| compound | space group | case | theory | result |
|---|---|---|---|---|
| ZrFeCo₄ | No. 216 | -1.2% biaxial strain in the (001) plane | r²SCAN | V/N 12.7 Å3/atom |
| CeRu₂BP | No. 63 | - | HISS | DOS near EF (about ±0.2 eV) 0.381 states/eV per atom |